{"formula": "MgYCu4", "sg": "F-43m", "xc": "HSE12s", "calculated E_gap [eV]": 0.0}
{"formula": "AlGa4As3N2", "sg": "C2", "case": "under 12 GPa", "xc": "GGA-PBEsol", "calculated E_gap [eV]": 0.8}
{"formula": "Sn2YMg", "sg": "P4/mmm", "case": "+0.75% shear, axes [001] and [110]", "xc": "HSE06", "calculated E_gap [eV]": 0.0}
{"formula": "SnHf3H", "sg": "Pm-3m", "xc": "r2SCAN+SOC", "calculated E_gap [eV]": 0.0}